crystal  symmetry  system  functional  energy difference ΔE with respect to the unstrained lattice [meV atom⁻¹]  uniaxial stress (tension positive) [GPa]
Ta<sub>3</sub>VN<sub>4</sub>O<sub>4</sub>  Cm, no. 8  under uniaxial strain of +3% in the [010] direction  DFT-PBE  9.321  7.744
Ag3Cu3Sn2  P-6m2  +2.4% uniaxial strain along [1-100], other dimensions held  MACE-MPA-0 (machine-learned potential)  2.640  1.969